Calculated properties

the transition state of the gas-phase protolysis GeH3F + HF → GeH2F2 + H2, singlet path
functional: ωB97X-D3(BJ)
H-H distance (forming bond): 0.94 Å
H-H Mayer bond order (forming bond): 0.50

activated complex in the gas-phase protolytic reaction between SiHCl₂OH and H₂O that yields SiCl₂(OH)₂ and H₂, singlet pathway
functional: ωB97X-D3(BJ)
H-H distance (forming bond): 1.13 Å
H-H Mayer bond order (forming bond): 0.36

the transition state of the gas-phase protolysis AlH(CH3)2 + (CH3)3CNH2 → Al((CH3)3CNH)(CH3)2 + H2, singlet path
functional: ωB97X-D3(BJ)
H-H distance (forming bond): 1.00 Å
H-H Mayer bond order (forming bond): 0.49

transition state of the gas-phase protolysis MoH2(EtCp)2 + N2H4 → MoH(NH2NH)(EtCp)2 + H2, singlet pathway
functional: ωB97X-D3(BJ)
H-H distance (forming bond): 1.57 Å
H-H Mayer bond order (forming bond): 0.20

reactant complex of the gas-phase reaction MoH2Cp2 + SiH(OSiH3)3 → MoH(Si(OSiH3)3)Cp2 + H2, singlet; second reactant: a molecular model of a hydride; surface modeled: silica
functional: ωB97X-D3(BJ)
H-H distance (bond that the reaction forms): 2.86 Å
H-H Mayer bond order (bond that the reaction forms): 0.00

AlH(CH₃)₂···CH₃CH₂OH precursor complex on the gas-phase protolysis pathway to Al(CH₃CH₂O)(CH₃)₂ + H₂, spin singlet
functional: ωB97X-D3(BJ)
H-H distance (bond that the reaction forms): 2.66 Å
H-H Mayer bond order (bond that the reaction forms): 0.00

GeH(OH)₃···H₂O precursor complex on the gas-phase protolysis pathway to Ge(OH)₄ + H₂, spin singlet
functional: ωB97X-D3(BJ)
H-H distance (bond that the reaction forms): 4.22 Å
H-H Mayer bond order (bond that the reaction forms): 0.00